First-principles data

## gaseous Al(MeCp)Me2, name: dimethyl(methylcyclopentadienyl)aluminium
r2SCAN-D4//ωB97X-D3(BJ) results
remark: not checked against measurements
IP_vert: 7.55 eV
adiabatic ionisation potential (AIP): 7.42 eV

## gaseous S(OH), name: hydroxosulfur
CCSD(T)//ωB97X-D3(BJ) results
remark: not checked against measurements
IP_vert: 9.61 eV
adiabatic ionisation potential (AIP): 9.44 eV
VEA: 1.34 eV
adiabatic electron affinity: 1.60 eV
vertical electron detachment energy of the anion: 1.77 eV

## gaseous Be(OH)2, name: dihydroxoberyllium
ωB97M-V//ωB97X-D3(BJ) results
remark: not checked against measurements
IP_vert: 11.89 eV
adiabatic ionisation potential (AIP): 11.47 eV

## gaseous InF3(SMe2), name: (dimethyl sulfide)trifluoroindium
B2GP-PLYP-D3(BJ)//ωB97X-D3(BJ) results
remark: not checked against measurements
IP_vert: 10.98 eV
adiabatic IE to a weakly bound cationic complex of fragments: 9.42 eV
VEA: 0.17 eV
adiabatic electron affinity: 1.36 eV
vertical electron detachment energy of the anion: 2.80 eV